First-principles data

We ran r2SCAN on a vanadium diantimonide contact on zinc oxide (000-1) and found that its γ_int is 0.44 J/m². We ran r2SCAN with hybrid band edges on a-In0.6Hf0.4O1.7 on top of gallium nitride (remark: a learned potential made the glass; this method failed a lab check: barrier for electrons) and found that its conduction band discontinuity (barrier for electrons) is -0.497 eV. We ran r2SCAN+rVV10 on the AlInN2 (010) [Pmc2_1] [wurtzite (10-10)]/silica (10-10) [P3_221] interface and found that its shortest interfacial contact distance is 1.76 Å. When the GST (0001) [P-3m1]/yttrium oxyfluoride (0001) [R-3m] interface is calculated with r2SCAN+rVV10, the work of separation per unit area is 0.24 J/m², the shortest interfacial contact distance is 3.19 Å and the interface dipole is 0.19 eV. When a-ZrO2 covered by crystalline Ag3Ni, with 2 interfacial O atoms per nm² is calculated with r2SCAN (remark: a learned potential made the glass; this method failed its lab check), the metal gate effective work function is 5.031 eV. When V3Pt on InAlAs2(001) is calculated with r2SCAN with HSE06 band edges (remark: this method failed its lab check), the electron injection barrier is 0.71 eV and the hole injection barrier is 0.65 eV. When a Si3Ge (210) [P-4m2] [diamond structure (310)]/silver aluminum selenide (110) [I-42d] heterostructure is calculated with r2SCAN+rVV10 with HSE06 band edges, the VBO (Si3Ge relative to AgAlSe2) is 1.15 eV and the CBO (Si3Ge relative to AgAlSe2) is -0.33 eV. We ran r2SCAN+rVV10 on the silica/silicon (100) interface, model with a dimer (remark: not checked against measurements) and found that its out-of-plane static dielectric constant of the film is 3.75.